Computed values

Compound; Symmetry; System; Theory; Remark; Result; experiment
δ-WN; -; (0001) in-plane biaxial strain of +1.6%, no out-of-plane cell relaxation; DFT (PBE); -; "DOS near EF (about ±0.2 eV) 0.546 states/eV per atom; average Fermi velocity 6.697 10⁵ m/s; mean in-plane stress σ∥ (positive = tensile) 11.98 GPa"; -
InS; C2/m; lattice fixed to that of InSe; rSCAN; -; electron band mass 0.32 m_0; unstrained InS (orthorhombic, Pnnm): electron mass = 0.4 m_e
S; P3_221; P = 1.5 GPa; GW (G₀W₀@PBE); -; theoretical minimum direct band gap 2.949 eV; -
InGaZnO4; R3m; -1.5% axial strain along [0001] at fixed cross-section; DFT (PBEsol); doubtful; hole effective mass (harmonic mean over directions) 1.048 m_0; -
ThNi2Ge2; I4/mmm; -; DFT (r2SCAN); -; DOS near EF (about ±0.2 eV) 0.541 states/eV per atom; -
zinc-blende TiC; F-43m; -; DFT (PBEsol); -; "Voigt–Reuss–Hill shear modulus 33.69 GPa; polycrystalline Young's modulus (Hill) 94.93 GPa; elastic stiffness constant C11 194.5 GPa; elastic stiffness constant C12 162.8 GPa; elastic stiffness constant C44 55.55 GPa"; TiC (Fm-3m): shear modulus = 183 GPa (polycrystal, 298 K), Young's modulus = 460 GPa (293 K)
Mn2PCl; P3m1; spins alternating (0001) planes; PW91; -; magnetic moment per atom 0.49 Bohr magnetons per atom; -
MnFeNi6; P4/mmm; -; DFT (PBE); -; magnetic moment per atom 1.23 Bohr magnetons per atom; -
InAlAsP; Pmm2; -; GW (G₀W₀@PBE); -; theoretical minimum direct band gap 1.737 eV; -
ZrTe2; -; sheet; hybrid DFT (HSE06); doubtful: this k-mesh is coarse for a metal; work function φ 4.86 eV; -
Ba2CoSi2O7; P-421m; spins alternating (100) planes; DFT (PBEsol); -; "maximum local spin moment 2.527 Bohr magnetons; total energy with respect to the ferromagnetically initialised solution -11.84 meV per Co atom"; -
Ni3Cu3Sn2; Pm; -; rSCAN; -; DOS near EF (about ±0.2 eV) 0.452 states/eV per atom; -
SnSiGe2; P3m1; +3% biaxial strain in the (0001) plane, other dimensions held; GFN1-xTB (tight binding); -; lowest optical-branch frequency at the BZ center (negative for an imaginary mode) 48.97 cm-1; -
B2 PdMn; Pm-3m; -; DFT (PBEsol); -; formation energy per atom -0.12 eV per atom; -
Hf2TiNb3N6; P3m1; -1.5% strain applied along the [11-20] axis; DFT (LDA); -; "unit-cell edge length a 3.087 Å; length of lattice vector c 15.21 Å; density ρ 10.25 g/cc; average nearest-neighbour interatomic distance 2.165 Å; shortest Nb nearest-neighbour distance 2.181 Å; distance from niobium to the furthest atom in its first coordination sphere 2.215 Å"; -
BaFe2PAs; I4mm; +3.6% uniaxial strain along [110]; DFT (r2SCAN); -; "DOS near EF (about ±0.2 eV) 0.544 states/eV per atom; E_strain 11.51 meV/atom; uniaxial stress σ (positive in tension) 5.565 GPa"; -
Sc2BiO4Br; P4/mmm; -; GW (G₀W₀@PBEsol); -; theoretical minimum direct band gap 3.876 eV; -
CdZnCl4; I-4; -; DFT (PBEsol); -; theoretical minimum direct band gap 3.512 eV; -
tetragonal PbTiO3; P4mm; +3% biaxial strain in the (110) plane; DFT (PBEsol); -; "lowest optical-branch frequency at the BZ center (negative for an imaginary mode) 82.42 cm-1; ε∞ (isotropic average) 6.850; long-wavelength refractive index n∞ averaged over polarisation directions 2.617"; "unstrained PbTiO3 (P4mm): electronic permittivity = 6.25; unstrained PbTiO3 (tetragonal, P4mm): refractive index = 2.75 (at 589 nm)"
Ga3AlO6; Cm; +0.5% biaxial strain in the (100) plane; GFN1-xTB (tight binding); -; "E_strain 0.280 meV/atom; mean in-plane stress σ∥ (positive = tensile) 0.806 GPa"; -
Ba2TiSnO6; Fm-3m; P = 9 GPa; WC; -; theoretical minimum direct band gap 3.247 eV; -
GeSSe; -; sheet, +1.6% in-plane biaxial strain; RPBE+D3; doubtful; conduction band minimum below the vacuum level 5.50 eV; -
Li2TiMoO6; R3; -; PET-OMAD-S+D3(BJ) (machine-learned potential); -; "elastic stiffness constant C44 50.49 GPa; ν (Hill average) 0.275; vL (polycrystal) 6.931 km s⁻¹; polycrystalline shear wave velocity 3.859 km s⁻¹; θD from elastic constants 600.4 K"; -
AlB3P4; Imm2; -; GFN1-xTB (tight binding); -; average volume per atom 18.8 A^3/atom; -